DFT results

Within r2SCAN+U, CrO₆V₂ in P4₂/mnm is found to have a formation energy from the elements of -2.36 eV/atom.

Within DFT-r2SCAN, InNiZn₂ in Cmcm is found to have a ⟨V_Bader⟩(Ni) of 14.1 Å3, a ⟨V_Bader⟩(Zn) of 14.6 Å3 and a ⟨V_Bader⟩(In) of 19.4 Å3.

Within r2SCAN+rVV10, C15H13BrO3S in P21 is found to have an atomic volume of 10.2 Å³ per atom.

YSc2As3 in Immm was studied in DFT-r2SCAN, where its density of states at the Fermi energy equals 0.099 per eV per atom.